| Compound | Symmetry | Case | Method | Bader charge of the N atom (defect charge -1) [e] |
|---|---|---|---|---|
| Bi3SbTe6 | R-3m | N interstitial defect, alloy with ordered site occupancies | r2SCAN+rVV10 | -1.37 |